Computed values

When a near-interface Ge dangling bond backed by three O, GeO2 on Ge(001) (3.7 Å into the amorphous GeO2 from interface 2, total charge 0, reaction: Ge• + HCl → Ge-Cl + H) is calculated with r2SCAN+rVV10 (remark: one path at one site in one model; the released atom ends up bonded, not free; an end point may not be fully relaxed; more than one step, with one saddle converged; not checked against measurements), the ETS relative to neutral DB + HCl(g) is 0.81 eV.
We ran RPBE on Si dangling bond back-bonded to two N and one O near the Si2N2O/Si(001) interface (3.5 Å into the amorphous Si2N2O from interface 1, total charge 0, reaction: Si• + HCl → Si-Cl + H) (remark: one path at one site in one model; an end point may not be fully relaxed; more than one step, with one saddle converged; not checked against measurements) and found that its ETS relative to neutral DB + HCl(g) is 2.35 eV.
When a gallium dangling bond back-bonded to three nitrogen atoms near the interface of SiO2 on polar Al0.25Ga0.75N faces (0.6 Å into the Al0.25Ga0.75N from interface 1, the metal face, (0001), of Al0.25Ga0.75N against SiO2, total charge 0, reaction: Ga• + HCl → Ga-Cl + H) is calculated with r²SCAN (remark: one path at one site in one model; the released atom ends up bonded, not free; an end point may not be fully relaxed; may include a change elsewhere in the stack; more than one step, with one saddle converged; not checked against measurements), the ETS relative to neutral DB + HCl(g) is 0.68 eV.
When a near-interface Si dangling bond with two O and one Si back-bonds at SiO2 on Si(001) (model 2) (0.9 Å into the amorphous SiO2 from interface 1, total charge 0, reaction: Si• + HCl → Si-Cl + H) is calculated with HISS (remark: one path at one site in one model; a route with other bond changes is lower; not checked against measurements), the ETS relative to neutral DB + HCl(g) is 0.82 eV.